a-InGaZnO (In:Ga:Zn = 5:1:6), O atom (bonded to 2 In and 2 Zn; 2.92 Å from the defect) at an O vacancy holding one H (charge +1; as H on metal; the missing O was bonded to 3 In and 1 Zn; nearest metals Zn at 2.0 Å, In at 2.3 Å, In at 2.4 Å, In at 2.8 Å and In at 2.8 Å)
functional: r2SCAN
remark: such values missed their lab check; a learned potential made the glass; the sign means little, as η is near 1
quadrupole coupling C_Q of ¹⁷O: 2.26 MHz
field-gradient asymmetry η: 0.91

step Co(CH3C(O)CC(CH3)O)* → Co* + CH3C(O)CC(CH3)O* on the (110) face of CoSi2, Co/Si-terminated
functional: rev-vdW-DF2
remark: the barrier may be too low, as DFT didn't follow the whole path
Co-C distance in the transition state (breaking bond): 2.70 Å
magnitude of the transition state's imaginary frequency (rigid slab): 10 cm-1
net Bader charge on the adsorbate in the transition state: -1.59 e
zero-point correction to the forward barrier: 0.02 eV

SiH2Cl2 on Si-terminated tetragonal WSi2(112) with 14.5 preadsorbed F atoms per nm², cell cross-section 1.24 nm^2
functional: r2SCAN+rVV10//rev-vdW-DF2
remark: the same calculation in rev-vdW-DF2 missed its lab check on clean surfaces; the surface itself rearranges; the layer rearranges into a lower form than its reference; the layer has a lower arrangement that the search missed; may include a further rebuilding of the surface
adsorption energy (negative if bound): -0.39 eV
change in adsorption energy from the clean surface (positive if weaker): 0.00 eV

Ga2O3 (amorphous), O atom (bonded to 3 Ga; 2.37 Å from the defect) at an O vacancy holding one H (charge -1; as H on metal; the missing O was bonded to 3 Ga; nearest metals Ga at 1.5 Å, Ga at 1.7 Å, Ga at 2.0 Å, Ga at 3.1 Å and Ga at 3.3 Å)
functional: LAK on r2SCAN geometries
remark: such values missed their lab check; a learned potential made the glass; metals trap two of the electrons
quadrupole coupling C_Q of ¹⁷O: 5.52 MHz

Ru in P63/mmc, Si-Si pair (Si on Ru's site), 96-site supercell, 2.92 Å apart, on lattice sites 2.71 Å apart, sharing 4 host neighbours
functional: r2SCAN
change in the relaxation volume on pairing: 0.3 Å³
largest displacement of a host atom: 0.04 Å
Bader charge of Si: 0.34 e
shortest Si-Ru distance: 2.59 Å
displacement of Si off the lattice site: 0.10 Å

hydroxylated monoclinic ZrO2(-111), with 4.5 bridging OH per nm², O atom (bonded to P, and to Zr of the surface) of intact adsorbed BuPO3H2, coverage 0.75 per nm²
functional: r2SCAN+rVV10
remark: at best metastable, as a reacted form is lower
bond length O-P: 1.50 Å
bond length O-Zr (to the surface): 2.18 Å
height above the adsorbate-free surface's top heavy atom: 0.7 Å

amorphous In-Zn oxide (In:Zn = 1:2), Zn atom (bonded to 4 O; 3.38 Å from the defect) at interstitial H (charge -1; as a hydroxyl; nearest metals Zn at 2.3 Å, Zn at 2.5 Å, In at 2.6 Å, In at 2.6 Å and In at 2.8 Å)
functional: HSE06 on r2SCAN geometries
remark: such values missed their lab check; a learned potential made the glass; it may ionize in a larger cell; metals trap two of the electrons, and in HSE06 such forms are almost never as stable as charge +1; includes a lasting rearrangement of the glass
quadrupole coupling C_Q of ⁶⁷Zn: -9.1 MHz

a-InGaZnO (In:Ga:Zn = 5:1:3), H atom (neighbours In at 1.86 Å (which has 5 O), Zn at 1.97 Å (3 O); nearest O at 2.82 and 2.92 Å) at an O vacancy holding two H (charge +2; as one H on metal and a hydroxyl; the missing O was bonded to 2 In and 2 Zn; nearest metals In at 1.9 Å, Zn at 2.1 Å, Zn at 2.2 Å, In at 2.6 Å and Zn at 3.7 Å)
functional: LAK on r2SCAN geometries
remark: such values missed their lab check, which had only other elements; a learned potential made the glass
quadrupole coupling C_Q of ²H: 0.050 MHz
field-gradient asymmetry η: 0.10